AgTe (Pmmn) / DFT (r2SCAN) / net moment 0.00 μB per atom
Rb2K2O(O2) (Pmmm) / r2SCAN+rVV10 / volume 21.8 Å³ per atom
Cu$_{5}$As$_{2}$ (Ibam) / DFT (r2SCAN) / density 8.26 g/cm³ / energy above competing phases 50 meV/atom / cohesive energy 3.55 eV/atom / states at Fermi level 0.30 per eV per atom [measured: Cu5As2 (koutekite, hexagonal, P63/mmc): density = 8.38 g/cm³ (calculated from unit cell, X-ray)]
Li$_{2}$PbCl$_{6}$ (P$\bar{3}$1c) / r2SCAN+rVV10 / energy of formation -1.44 eV per atom
GeMoN$_{2}$S (P3m1) / r2SCAN+rVV10 / energy of formation -0.55 eV per atom
VWP$_{2}$ (P6$_{3}$/mmc) / DFT (r2SCAN) / bulk modulus 213 GPa
Cs$_{2}$RbGdCl$_{6}$ (Fm$\bar{3}$m) / hybrid DFT (HSE06) / computed least direct gap 6.29 eV
copper uranium chloride Cu2UCl6 (No. 189) / r2SCAN+rVV10 / net moment 0.00 μB per atom